crystal; space group; case; functional; remark; solute–vacancy binding energy (positive = attractive) [eV]
tetragonal TiTaN₂; I4₁/amd, tetragonal; vacancy-assisted Cd migration, ordered-alloy cell, substitutional defect at N as a complex with a N monovacancy; optB86b-vdW on r2SCAN geometries; not checked against measurements; 0.80
TaC; Fm-3m; Rh migration by the vacancy mechanism, on Ta's site, paired with a vacancy of Ta; PBEsol on r2SCAN geometries; not checked against measurements; 0.33
hexagonal Ti₂AlC; P6₃/mmc, hexagonal; vacancy-assisted Cd migration, substitutional on the Al site, paired with V_Al; RPBE on r2SCAN geometries; not checked against measurements; 0.12
hexagonal Ti₃SiC₂; P6₃/mmc, hexagonal; vacancy-assisted vanadium migration, substitutional on the Si site, paired with V_Si; PBEsol on r2SCAN geometries; not checked against measurements; -0.02
cubic ZrC; Fm3̄m, cubic; vacancy-assisted Pt migration, substitutional on the C site, paired with V_C; optB86b-vdW on r2SCAN geometries; not checked against measurements; 0.24
NbAl3; I4/mmm; Bi migration by the vacancy mechanism, on Al's site, paired with a vacancy of Al; RPBE on r2SCAN geometries; not checked against measurements; 0.83
hexagonal V₂AlC; P6₃/mmc, hexagonal; vacancy-assisted Fe migration, substitutional on the Al site, paired with V_Al; RPBE on r2SCAN geometries; not checked against measurements; -0.07
MoC; P-6m2; Zn migration by the vacancy mechanism, on C's site, paired with a vacancy of C; r²SCAN; not checked against measurements; 0.36
tetragonal IrO₂; P4₂/mnm, tetragonal; vacancy-assisted Os migration, substitutional on the Ir site, paired with V_Ir; RPBE on r2SCAN geometries; not checked against measurements; 0.49
Ta2C; P-3m1; Ir migration by the vacancy mechanism, on Ta's site, paired with a vacancy of Ta; r²SCAN; "not checked against measurements; the host rearranges differently round the pair and the lone vacancy"; 0.69
MoP; P-6m2; Pt migration by the vacancy mechanism, on Mo's site, paired with a vacancy of Mo; r²SCAN; "not checked against measurements; a structure wasn't relaxed in its final electronic state"; 0.29
ZrSi2; Cmcm; Co migration by the vacancy mechanism, on Si's site, paired with a vacancy of Si, axes c < a < b; PBEsol on r2SCAN geometries; not checked against measurements; 0.86
cubic OsAl; Pm3̄m, cubic; vacancy-assisted Fe migration, substitutional on the Al site, paired with V_Al; optB86b-vdW on r2SCAN geometries; "not checked against measurements; in the lowest pair an atom of Os has filled the Al vacancy and left its own site empty"; 0.01
TiSi; Pnma; Sn migration by the vacancy mechanism, on Si's site, paired with a vacancy of Si, axes b < c < a; RPBE on r2SCAN geometries; not checked against measurements; 0.59
trigonal Ni₂Al₃; P3̄m1, trigonal; vacancy-assisted Li migration, substitutional on the Al site, paired with V_Al; r²SCAN; "not checked against measurements; the host rearranges differently round the pair and the lone vacancy; in the lowest pair an atom of Ni has filled the Al vacancy and left its own site empty"; 0.15
hexagonal ZrB₂; P6/mmm, hexagonal; vacancy-assisted Nb migration, substitutional on the Zr site, paired with V_Zr; r²SCAN; "not checked against measurements; may not be converged with the cell's size"; 0.34
RuSi; Pm-3m; Zn migration by the vacancy mechanism, on Ru's site, paired with a vacancy of Ru; RPBE on r2SCAN geometries; not checked against measurements; 0.17
ZrN; Fm-3m; Ir migration by the vacancy mechanism, on Zr's site, paired with a vacancy of Zr; PBEsol on r2SCAN geometries; not checked against measurements; 0.11
cubic Ni₃Si; Pm3̄m, cubic; vacancy-assisted Be migration, substitutional on the Ni site, paired with V_Ni; optB86b-vdW on r2SCAN geometries; not checked against measurements; 0.03
hexagonal NbN; P6̄m2, hexagonal; vacancy-assisted Cd migration, substitutional on the Nb site, paired with V_Nb; optB86b-vdW on r2SCAN geometries; not checked against measurements; 0.59
cubic RuTi; Pm3̄m, cubic; vacancy-assisted La migration, from substitutional La on the Ru sublattice plus an Ru vacancy, the most stable pair having La on an Ti site; optB86b-vdW on r2SCAN geometries; "not checked against measurements; a structure wasn't relaxed in its final electronic state; may not be converged with the cell's size; the host rearranges differently round the pair and the lone vacancy"; 1.30
cubic RhAl; Pm3̄m, cubic; vacancy-assisted Sb migration, from substitutional Sb on the Rh sublattice plus an Rh vacancy, the most stable pair having Sb on an Al site; PBEsol on r2SCAN geometries; "not checked against measurements; may not be converged with the cell's size; the host rearranges differently round the pair and the lone vacancy"; 0.29
MoN; Pnma; Fe migration by the vacancy mechanism, on Mo's site, paired with a vacancy of Mo, axes b < c < a; r²SCAN; "not checked against measurements; the perfect host can distort, which makes this less sure"; 0.13
trigonal W₂C; P3̄1m, trigonal; vacancy-assisted Y migration, substitutional on the W site, paired with V_W; RPBE on r2SCAN geometries; not checked against measurements; 0.27
cubic Ta; Im3̄m, cubic; vacancy-assisted Ca migration, substitutional on the Ta site, paired with V_Ta; RPBE on r2SCAN geometries; "not checked against measurements; may not be converged with the cell's size"; 0.99
Pd2Si; P-62m; W migration by the vacancy mechanism, on Pd's site, paired with a vacancy of Pd; r²SCAN; not checked against measurements; 0.15
cubic Mo₃Al; Pm3̄n, cubic; vacancy-assisted K migration, substitutional on the Mo site, paired with V_Mo; PBEsol on r2SCAN geometries; not checked against measurements; 2.51
hexagonal TiB₂; P6/mmm, hexagonal; vacancy-assisted Ta migration, substitutional on the Ti site, paired with V_Ti; optB86b-vdW on r2SCAN geometries; "not checked against measurements; may not be converged with the cell's size"; 0.28
cubic NiSi₂; Fm3̄m, cubic; vacancy-assisted Li migration, substitutional on the Si site, paired with V_Si; optB86b-vdW on r2SCAN geometries; "not checked against measurements; may not be converged with the cell's size"; -0.27
hexagonal Ti; P6₃/mmc, hexagonal; vacancy-assisted Os migration, substitutional on the Ti site, paired with V_Ti; r²SCAN; not checked against measurements; 0.34
NbSi2; P6222; Ag migration by the vacancy mechanism, on Si's site, paired with a vacancy of Si; r²SCAN; not checked against measurements; 0.27
orthorhombic RhSi; Pnma, orthorhombic; vacancy-assisted Pt migration, substitutional on the Rh site, paired with a Rh vacancy, b < a < c setting; optB86b-vdW on r2SCAN geometries; not checked against measurements; 0.17